{"compound": "Ti2NP", "space_group": "P63/mmc", "method": "HSE06", "lowest optical phonon at the zone centre (negative if imaginary) [cm⁻¹]": 169.7}
{"compound": "Cu₄Fe₂SiGeS₈", "space_group": "Pm, No. 6", "method": "PBEsol", "lowest optical phonon at the zone centre (negative if imaginary) [cm⁻¹]": 62.46}
{"compound": "RbCsAg₃AuAs₂", "space_group": "Cm, No. 8", "method": "PBEsol", "lowest optical phonon at the zone centre (negative if imaginary) [cm⁻¹]": 32.52}
{"compound": "Hg₂AsI₂", "space_group": "P1̄, No. 2", "system": "in the Hg₂SbI₂ lattice", "method": "HSE06+D3(BJ)", "lowest optical phonon at the zone centre (negative if imaginary) [cm⁻¹]": 25.22}
{"compound": "NiCo₂GeSi₂", "space_group": "P4mm, No. 99", "method": "r2SCAN", "lowest optical phonon at the zone centre (negative if imaginary) [cm⁻¹]": 72.75}
{"compound": "BaS2O6", "space_group": "R3", "system": "on the lattice of CaS2O6", "method": "optB88-vdW", "lowest optical phonon at the zone centre (negative if imaginary) [cm⁻¹]": -28.33}
{"compound": "Sc₃As₂S", "space_group": "P3̄m1, No. 164", "system": "(0001) in-plane biaxial strain of +2.4%", "method": "r2SCAN", "lowest optical phonon at the zone centre (negative if imaginary) [cm⁻¹]": 112.5}
{"compound": "Ga₂AlP₃", "space_group": "C222₁, No. 20", "method": "r2SCAN", "lowest optical phonon at the zone centre (negative if imaginary) [cm⁻¹]": 103.8, "mean lattice thermal conductivity at 300 K [W/(m K)]": 45.15, "mean lattice thermal conductivity at 300 K with a single isotope of each element [W/(m K)]": 46.05}